HISS+SOC gives Cu2HgTiSSe3 (space group Cm) (+3% shear strain between [001] and [010]) a calculated minimum direct band gap of 1.717 eV, an E_strained − E_unstrained of 1.315 meV per atom and a τ of 0.618 GPa.

PBEsol+DMFT gives Al3Ni2 (space group Immm) (-2% biaxial strain in the (100) plane) a largest long-lived d-shell local moment in the paramagnetic state of 0.026 μB, a largest instantaneous d-shell magnetic moment of 0.938 μB and a quasiparticle mass enhancement factor m*/m_b of 1.133.

GGA-PBEsol gives Fe2P-type Pt2Ge (space group P-62m) a ΔH_f of -0.38 eV per atom.

GGA-PBEsol predicts that Ni2AuIn2 (space group P3m1) has a B_0 of 128 GPa.

SCAN+rVV10 predicts that BiSeO (space group I4/mmm) (+1% uniaxial strain along [001]) has an average volume per atom of 20.5 A^3/atom.

r2SCAN meta-GGA predicts that Nb8Ni3Ru (space group C2/m) (remark: doubtful: the cell and its end members may not have kept one structure) has an alloy formation enthalpy from the I4/mmm parent compounds Nb2Ru and Nb2Ni of 43.48 meV per atom.

GGA-PBEsol predicts that Co6ZnGaSn4 (space group P6/mmm) (remark: without LO-TO splitting) has a top zone-centre optical mode of 305 cm^-1.

HISS predicts that HfMoSe4 (space group C2/m) has a largest on-site spin moment of 2.020 μB.

DFT-LDA predicts that HfPbSi2O8 (space group I-4m2) has an average volume per atom of 11.0 A^3/atom.

GGA-PBEsol predicts that Na2MoO2S2 (space group C2/c) (remark: doubtful: it relaxed to a cell whose proportions differ from the given one's by over 8%) has a calculated minimum direct band gap of 1.865 eV.

r2SCAN meta-GGA gives AgGa5Te8 (space group P-42m) an average volume per atom of 31.5 A^3/atom.

r²SCAN-L gives Ga4N2PAs (space group P3m1) a near-Fermi-level density of states (DOS, window half-width ≈ 0.2 eV) of 0.068 states/eV per atom.

r2SCAN meta-GGA gives NaBeAs (space group P4/nmm) (remark: doubtful) an electron band mass of 0.37 m₀.

GW (G₀W₀@HSE06) predicts that Tl3TeBr (space group C2/m) (+1.5% biaxial strain in the (100) plane) has a calculated E_gap of 1.11 eV.

GGA-PBEsol gives Co2Pt2CuAl (space group P4mm) a minimum optical phonon frequency ω_min at the Γ point (imaginary modes negative) of 80.56 cm^-1.

PET-OMAD-S (machine-learned potential) predicts that NbAg4 (space group I4/m) (remark: without LO-TO splitting) has a top zone-centre optical mode of 187 cm^-1.